* ScRuSn₅ (P4/mmm, No. 123): vdW-DF2 near-Fermi-level density of states (DOS, window half-width ≈ 0.2 eV) 0.644 states/eV per atom
* tungsten phosphide (P6₃/mmc, No. 194): LDA (remark: doubtful: it includes the strain energy of another functional's geometry) ΔE relative to Pnma 729.0 meV/atom